When Ge (Fd-3m) with V on 1.56% of the Ge sites (6.8×10²⁰ cm⁻³) (periodic array of neutral dopants, at the undoped r2SCAN lattice, no spin-orbit coupling, conduction band edge taken at L) is calculated with LAK on r2SCAN geometries (remark: not checked against measurements), the hole Fermi energy measured down from the top of the valence band is 0.230 eV and the EC − EF is 1.144 eV. We ran optB88-vdW//rev-vdW-DF2 on the reaction Zr(MeCp)2* → Zr(cyclo[C(CH3)CHCCHCH])(MeCp)* + H* on Al-terminated D023-ZrAl3(110) (remark: this method puts whole depositions too far uphill; an adsorbate's ring lies on the surface, and has nearly left its metal) and found that its surface reaction energy ΔE, each adsorbate in its own cell is -0.35 eV. We ran HSE06 on an O vacancy near the interface of Hf0.5Zr0.5O2/SiO2 on Si(001) (0.1 Å into the amorphous Hf0.5Zr0.5O2 from interface 2, the first interface of SiO2 with Hf0.5Zr0.5O2, at a site bonded to 1 Si + 2 Zr) (remark: one site in one model; one charge is only metastable; the glass itself may hold the carrier; not converged with the cell's size; this method missed its lab check) and found that its (0/-1) charge transition level above the Si VBM is 1.29 eV, its E_CBM(Si) − ε(0/-1) is -0.16 eV, its 0/-1 trap level above the valence band edge of amorphous SiO₂ is 4.76 eV, its E_CBM(a-SiO₂) − ε(0/-1) is 2.71 eV, its 0/-1 trap level above the valence band edge of amorphous Hf₀.₅Zr₀.₅O₂ is 4.39 eV and its E_CBM(a-Hf₀.₅Zr₀.₅O₂) − ε(0/-1) is 0.92 eV. We ran r2SCAN with HSE06 band edges on Mn on the Si site in zircon-type ZrSiO₄ (remark: a lower state may be missing; a charge may not be stable; the carriers may be the host's own; this method missed its lab check) and found that its upper limit of the stable charge-state range is 3 e. We ran HSE06-D3(BJ) on r2SCAN+rVV10 geometries on a parallel bilayer of CdCl2 on HfSe2 in AbC AbC stacking (sites lettered from the bottom, anions in capitals, strained to a common lattice) (remark: not checked against measurements) and found that its electrostatic potential jump from the vacuum below to the vacuum above is 53.3 mV. We ran r2SCAN on vacancy-mediated migration of In in MoSi₂ (moly disilicide) (I4/mmm) (replacing silicon, with a silicon-site vacancy as its partner) (remark: not checked against measurements; activation energies built on it missed their lab check) and found that its migration barrier within the (001) plane is 0.84 eV, its upper bound on the 3D migration barrier is 1.82 eV and its highest saddle-point energy for solute jumps, relative to the most stable solute–vacancy pair is 0.43 eV. We ran RPBE//rev-vdW-DF2 on the reaction Ta((CH3)3CN)(N(CH3)2)2(NH)* + H* → Ta((CH3)3CN)(N(CH3)2)(NH)* + HN(CH3)2* on N-terminated ε-TaN(10-11) (remark: this method puts whole depositions too far uphill) and found that its surface reaction energy ΔE, each adsorbate in its own cell is -0.69 eV. We ran PBE0-D3(BJ)//ωB97X-D3(BJ) on the gas-phase protolysis SiH(N(CH3)2)3 + N2H4 → SiH(N(CH3)2)2(NHNH2) + HN(CH3)2 (remark: the same calculation in ωB97M-V missed its lab check on activation energies) and found that its activation enthalpy ΔH‡ at 298 K for the singlet pathway from isolated reactants is 93.8 kJ/mol. We ran optB88-vdW//rev-vdW-DF2 on the loss of one Cl atom from adsorbed RuCl₂(CO)₃ to the Ru(0001) surface, leaving RuCl(CO)₃* and Cl*, at a chlorine precoverage of 3.9 atoms per nm² (A = 1.02 nm²) (remark: the same calculation in rev-vdW-DF2 missed its lab check on clean surfaces' barriers) and found that its transition-state energy relative to that on the clean surface, both referenced to the gas phase is 0.89 eV. When one Y atom on substrate-free monolayer 1H-MoSe₂ with a Mo-centred vacancy including three of its first-shell Se atoms (cut from the top face) (adsorbed state reached from the upper face, periodic substrate layer of 77 atoms) is calculated with r2SCAN+rVV10, the E_HOMO vs. vacuum level on the side with the atom is -5.23 eV and the lowest unoccupied eigenvalue aligned to the electrostatic vacuum potential on the atom's side is -4.82 eV. When P on the Si site complexed with B on the C site in 4H-carborundum (P6₃mc) (4H polytype, charge +1, spin 1/2, on the quasi-cubic site of C and the quasi-cubic site of Si, about C1 symmetry, nucleus: Si with 4 C at 1.88 to 1.91 Å, 4.78 Å from the atom with the most spin, mean of 2 alike) is calculated with DD-PBE0 on HSE06 geometries, the Voronoi atomic spin population ρ is 0.012 electrons. When Al₃Sc (scandium trialuminide) (Pm3̄m) (L12 structure, P = 4 GPa held constant, [100] uniaxial tension, other stresses relaxed, stress and strain zeroed at the hydrostatic state) is calculated with PBEsol (remark: past the first instability in r2SCAN), the true stress at 45% tensile strain is 21.9 GPa, the true stress at 47.5% tensile strain is 21.9 GPa, the true stress at 50% tensile strain is 21.7 GPa and the true stress at 52.5% tensile strain is 21.5 GPa. When the Zn impurity on the (111) surface of Cu (copper) (Fm3̄m) (stepped (557) surface, no reconstruction, close-packed A steps separated by 12.4 Å terraces, one step-edge Cu replaced by Zn every 7.6 Å along the edge) is calculated with PBEsol, the height relative to the unrelaxed step edge is -0.06 Å, the lateral position relative to the bulk-terminated step edge (lower-terrace side positive) is -0.08 Å and the minimum Zn-Cu distance is 2.50 Å. We ran RPBE//r2SCAN+rVV10 on a neutral Al atom on Ga's site in clean GaAs(110) (ε∥ = +3.0%) (surface supercell of 1.44 nm²) (remark: r2SCAN+rVV10 missed its lab check) and found that its ΔE_seg from layer 6 to the surface layer, negative when the atom prefers the surface layer is 0.25 eV, its ΔE_seg from layer 6 to layer 2, negative when the atom prefers layer 2 is -0.03 eV, its E(layer 3) − E(layer 6) is 0.00 eV and its E_seg, 6th → 4th layer (negative if favorable) is 0.00 eV. When N on O's site next to interstitial H in HfSiO4 (I41/amd) (charge +2) is calculated with r2SCAN, the atoms-in-molecules (AIM) charge of one oxygen atom 3.3 Å from the defect's center is -1.49 e, the atoms-in-molecules (AIM) charge of one oxygen atom 4.0 Å from the defect's center is -1.46 e and the atoms-in-molecules (AIM) charge of one oxygen atom 4.1 Å from the defect's center is -1.47 e. When the P–vacancy pair in α-germanium (at the measured lattice, charge 0, spin 1/2, about Cs symmetry, nucleus: P with 3 Ge at 2.38 Å, part of the defect, 3.75 Å from the atom with the most spin) is calculated with DD-PBE0 on HSE06 geometries (remark: probably depends on the cell's size; sensitive to the k-mesh), the Voronoi atomic spin population ρ is 0.006 electrons. When single Sc atom on freestanding 1H-WSe₂ monolayer with two adjacent Se vacancies in the top Se layer is calculated with r2SCAN+rVV10 (remark: not checked against measurements), the permeation barrier through the sheet from the upper side, relative to the adsorption site where the atom lands is 3.41 eV and the through-sheet diffusion barrier from below, starting at the landing site is 0.98 eV. When one NH3 molecule in amorphous As2Se3 (at one cell's bottleneck, centred 2.27 Å from the nearest atom of the undisturbed glass, closest contact H to Se 2.64 Å) is calculated with r2SCAN+rVV10 (remark: a learned potential made the glass; a lower path may be missing), the hop length d over the migration barrier is 2.1 Å, the greatest start-to-end displacement of an atom of the glass matrix in the activated hop is 1.2 Å, the saddle-point energy of that single hop relative to its higher-energy endpoint (lower-precision settings) is 0.20 eV and the energy barrier for that single jump from its lower-energy side at coarser settings is 0.31 eV. When a surface Si atom (bonded to 3 N, and to N of the adsorbate; 0.3 Å below the adsorbate-free surface's top heavy atom; one of 2 alike) beside intact adsorbed SiMe2(NMe2)2 on adsorbate-free β-Si₃N₄(0001) (adsorbed at a surface density of 0.67 × 10¹⁴ per cm²) is calculated with r2SCAN ΔSCF on r2SCAN+rVV10 geometries (remark: its lab check passed, but had no case like this; the surface is metastable, as it has a lower form; at best metastable, as a reacted form is lower), the Si 2p3/2 BE (vs. E_vac of the adsorbate-free surface, one-point calibration to experiment) is 106.89 eV, the Si 2p3/2 chemical shift referenced to the substrate's own Si 2p3/2 line is 0.08 eV, the Si 2p3/2 initial-state shift vs. the substrate line is 0.13 eV and the final-state relaxation term in BE(Si 2p3/2) − BE(substrate Si 2p3/2) is -0.05 eV. When F on the O site complexed with Al on the Ti site in antiferrodistortive strontium titanium oxide (charge +1, spin 1/2, on the O site with 4 Sr and 2 Ti at a mean 2.49 Å, about C1 symmetry, nucleus: Al with 5 O at 1.87 to 1.88 Å and 1 F at 2.00 Å, part of the defect, 1.87 Å from the atom with the most spin) is calculated with r2SCAN on HSE06 geometries (remark: some of the distortion may be the host's own; the isotropic part lacks core polarization), the ²⁷Al Fermi contact coupling A_iso is -23.4 MHz and the ²⁷Al anisotropic hyperfine constant b (A∥ = a + 2b) is -0.54 MHz. We ran r2SCAN on HSE06 geometries on a vacancy on the Al sublattice complexed with Mg on the Al site in 2H-aluminium nitride (charge -1, spin 3/2, about Cs symmetry, nucleus: Al with 4 N at 1.83 to 1.90 Å, 1.83 Å from the atom with the most spin, mean of 2 alike) and found that its ²⁷Al quadrupolar coupling constant is -4.38 MHz and its Voronoi atomic spin population ρ is 0.002 electrons. We ran HSE06 on r2SCAN geometries on an O atom (bonded to 1 In and 3 Zn at 1.93 to 2.15 Å) in amorphous indium-zinc oxide (1:5 In:Zn) (defect-free, melt-quenched sample 5) (remark: such values missed their lab check; a learned potential made the glass) and found that its ¹⁷O QCC (C_Q) is -2.64 MHz. We ran HSE06-D3(BJ) on r2SCAN+rVV10 geometries on one Se atom on an unsupported h-BN monolayer with a 21.8° misorientation tilt boundary of five- and seven-membered rings bearing B–B bonds (deposited from below, landing site, relaxed defect's faces inequivalent (one called upper)) (remark: the gap may be that of the cell's other boundary) and found that its theoretical E_LUMO − E_HOMO at Γ (96 sheet atoms per periodic cell) is 3.58 eV. We ran r2SCAN on interstitial Fe in amorphous HfO₂ (q = -1, EF = Eg/2 above the VBM, average of the lowest-energy sites of all cells) (remark: not checked against measurements; a learned potential made the glass; charge or spin leaves the guest in some cells; the glass settled further in some cells) and found that its solution energy relative to bulk Fe is 4.01 eV and its formation energy with μ_Fe set to the energy of an isolated Fe atom is -0.61 eV. We ran r2SCAN+rVV10 on Mg5 cluster adsorbed on clean TiC(100) (lowest-energy structure lying parallel to the surface) and found that its shortest Mg-Mg distance in the cluster is 2.86 Å, its d_min to surface C is 2.16 Å, its Σm_Hirshfeld over the cluster atoms (spin only) is 0.5 μ_B and its cluster–support adhesion energy, E_adh (gas-phase cluster fixed in the adsorbed geometry as reference, positive for binding) is 7.24 eV. When an O atom (bonded to 2 In and 2 Zn; 3.26 Å from the defect) at an O vacancy (charge 0; the missing O was bonded to 2 In and 2 Zn; nearest metals Zn at 2.1 Å, Zn at 2.2 Å, In at 2.3 Å, In at 2.6 Å and Zn at 3.3 Å) in amorphous In-Zn oxide (In:Zn = 1:2) is calculated with LAK on r2SCAN geometries (remark: such values missed their lab check; a learned potential made the glass), the ¹⁷O QCC (C_Q) is 1.03 MHz. We ran LAK on r2SCAN geometries on an O atom (of a hydroxyl; neighbours Ga at 1.87 Å (which has 4 O), Ga at 1.94 Å (5 O); H at 0.997 Å; 1.0 Å from the defect) at an O vacancy holding two H (charge +2; as one H on metal and a hydroxyl; the missing O was bonded to 3 Ga; nearest metals Ga at 1.9 Å, Ga at 2.0 Å, Ga at 2.4 Å, In at 3.3 Å and Ga at 3.3 Å) in amorphous indium-gallium oxide (1:1 In:Ga) (remark: such values missed their lab check; a learned potential made the glass; the sign means little, as η is near 1) and found that its ¹⁷O QCC (C_Q) is 6.22 MHz and its EFG asymmetry parameter η is 0.98. We ran harmonic transition-state theory on optB88-vdW//rev-vdW-DF2 on the reaction Hf(N(CH3)2)3(NH2)* → Hf(HN(CH3)2)(N(CH3)2)2(NH)* on Hf/N-terminated HfN(100) (remark: the same calculation in rev-vdW-DF2 missed its lab check on barriers) and found that its log10 of the rate constant of the forward reaction in s⁻¹ at 200 °C is -1.8, its log10 of the rate constant of the forward reaction in s⁻¹ at 300 °C is 0.8, its log10 of the rate constant of the forward reaction in s⁻¹ at 400 °C is 2.7 and its log10 kb(300 °C) in s⁻¹, backward reaction is 4.9. When Mo on the Sn site in tetragonal rutile stannic oxide (charge +1, spin 1/2, about D2h symmetry, nucleus: Sn with 6 O at 2.05 to 2.10 Å, 3.21 Å from the atom with the most spin, mean of 2 alike) is calculated with PBEsol on HSE06 geometries, the Voronoi atomic spin population ρ is 0.030 electrons. We ran rev-vdW-DF2 on the band of the antisymmetric Mo-O stretch of O bonded to Ir and Mo (one mode per cell) at the reacting site before the step MoO2Cl* → MoO2* + Cl* (earlier: MoO2Cl2 dissociates at its bond to Cl) on bare iridium (111) substrate (simulation cell of 1.0 nm²) (remark: not checked against measurements) and found that its infrared intensity I⊥ (per cell, field perpendicular to the surface plane) is 0.0 km/mol. When the gas-phase oxidative addition Rh(EtCp) + CH4 → RhH(EtCp)(CH3) is calculated with PBE0-D3(BJ)//ωB97X-D3(BJ) (remark: the same calculation in ωB97M-V missed its lab check on transition metals' reaction enthalpies), the 298 K reaction enthalpy is -64.1 kJ/mol. We ran r2SCAN on polar orthorhombic (Pca21) Hf₀.₇₅Zr₀.₂₅O₂ with Ge on 6.25% of the cation sites (fully relaxed (zero stress), one Hf₂₃Zr₇Ge₂O₆₄ SQS realization, single ferroelectric domain, Voigt axes 1 ∥ long lattice vector and 3 ∥ P counted from fluorite) (remark: not checked against measurements) and found that its effective d33,f of a film clamped by its substrate, along c is -4.55 pm/V.